HSE06 run on monoclinic PbSr5S6 (C2/m, No. 12) finished: theoretical smallest valence-to-conduction band separation at the same k-point = 3.66 eV, theoretical band gap including spin-orbit coupling = 3.36 eV, theoretical spin-orbit-corrected direct band-gap energy = 3.57 eV